Formula  System  Method  Remark  Electric quadrupole coupling constant C_Q of the O-17 nucleus [MHz]
In-Ga-Zn oxide (amorphous, 1:3:6 metal atomic ratio)  O atom (bonded to 1 In, 1 Ga and 1 Zn; 2.10 Å from the defect) at interstitial H (charge -1; as a hydroxyl; nearest metals Zn at 2.6 Å, Zn at 2.7 Å, Zn at 2.9 Å, Ga at 3.0 Å and In at 3.2 Å)  HSE06 on r²SCAN geometries  such values missed their lab check; a learned potential made the glass; it may ionize in a larger cell; metals trap two of the electrons, and in HSE06 such forms are almost never as stable as charge +1  2.91